stannite SnHgCu2Se4 (I-42m, No. 121) / HSE06 / computed direct gap Eg,dir 0.309 eV [measured: band gap = 0.17 eV (stannite, 300 K, direct)]